Li3PbMnO6 [P1]; DFT (r2SCAN); electron effective mass along an axis tilted 2 degrees from [1−10]: 4.1 m0; effective mass of electrons at an angle of 21° to the normal of the ab plane: 45 m0
Rb8Br3Cl4 [C2/m]; r2SCAN+rVV10; effective mass of electrons at an angle of 5° to the normal of the ab plane: 1.1 m0; conduction-band effective mass normal to that direction: 0.69 m0